Calculated properties

At the DFT-PBEsol level, RbNaMg2F6 (R3) shows a density of 3.54 g/cc.
According to r2SCAN+rVV10, Pb2AuI7 (P-1) has a conduction-band density of states effective mass of 2.53 mₑ, an electron effective mass in the lightest direction of 0.27 mₑ, a m*e along the heaviest axis of 11.64 mₑ, an energy of the next band above the CBM at the same k-point, relative to the CBM of 2.17 eV, a hole density-of-states effective mass of 2.57 mₑ and a hole effective mass in the lightest direction of 0.68 mₑ.
According to DFT-r2SCAN, olivine-type CaMgGeO4 has an average volume per atom of 12.8 Å³/atom.
At the DFT-r2SCAN level, Ta4C3 (R3m) shows a plasma energy ħω_p (r2SCAN) of 2.01 eV, a line resistivity at 8 nm linewidth and 300 K (square cross-section, r2SCAN) of 98.2 μΩ·cm, a phonon contribution to the resistivity at 77 K (Ziman formula, r2SCAN meta-GGA) of 8.02 μΩ·cm, a temperature coefficient of resistivity (TCR) due to electron-phonon scattering at 300 K, calculated with r2SCAN of 0.43 % per K, a τ_Drude(300 K) of 19.7 fs and a ratio of the largest to the smallest principal resistivity calculated with r2SCAN of 1.46.
At the r2SCAN+rVV10, for the best-conducting or the mean polarisation level, tetragonal Y2SbO2 (I4/mmm) shows a lowest plasmon excitation energy (polarization-averaged or polarized along the best-conducting direction) of 2.30 eV.
According to DFT-r2SCAN, cubic Sr4PtSe3 (Pm-3m) has an optical dielectric constant of 5.71.
According to DFT-r2SCAN, tetragonal Ba2HfS4 (I4/mmm) has a calculated EP at the smallest direct gap of 0.00 eV.
According to DFT-r2SCAN, trigonal Rb2PdC2 (P-3m1) (remark: with a line 84% as strong at 100 cm⁻¹) has a strongest IR peak wavenumber of 307 cm^-1.
At the DFT-r2SCAN level, rhombohedral CsICl2 (R-3m) shows a principal EFG component Vzz at I of 177.62 10²¹ V/m², a ηQ(I) of 0.00 and a highest pure quadrupole resonance frequency of iodine-127 of 886.4 MHz.
At the DFT-r2SCAN level, orthorhombic HfZnAl (Imma) shows a logarithmic average phonon frequency ω_log in r2SCAN of 16.9 meV and a twice the first moment of the Eliashberg function α²F(ω) in r2SCAN of 122 meV².
According to a learned potential, quasi-harmonic to first order, on a structure that the potential relaxed and DFT didn't, orthorhombic K2Te (Pnma) has a MLIP-predicted CLTE at T = 300 K, averaged over the three axes of 33.9 ×10⁻⁶ K⁻¹, a Grüneisen parameter γ at 300 K (MLIP) of 1.48, a (∂P/∂T)_V at 300 K from a machine-learned interatomic potential of 1.52 MPa/K, an a-axis CTE at 300 K (MLIP) of 34.7 ×10⁻⁶ K⁻¹, an αb (300 K, MLIP) of 50.8 ×10⁻⁶ K⁻¹ and an αc (300 K, MLIP) of 16.1 ×10⁻⁶ K⁻¹.
At the DFT-r2SCAN level, cubic Rh3SnH (Pm-3m) shows a formation energy from the elements of -0.30 eV/atom.
At the r2SCAN, for the best-conducting or the mean polarisation level, tetragonal BaInSn2 (P4/mmm) shows a lowest plasmon excitation energy (polarization-averaged or polarized along the best-conducting direction) of 11.64 eV.
At the r2SCAN's bands fitted to HSE06's (with spin-orbit coupling) level, Na2MgH4 (Fd-3m) (temperature: 600, bands: hse06, doping: 21) shows a band gap (+) or band overlap (−) of the band structure used, in HSE06 with SOC of 4.61 eV.
At the DFT-r2SCAN level, trigonal PaRu2P2 (P-3m1) shows a calculated bandgap energy of 0.00 eV.
At the DD-r2SCANH with spin-orbit coupling level, cubic BaCl2 shows a difference between the lowest direct and fundamental band gaps (E_dir − Eg) in DD-r2SCANH of 0.05 eV.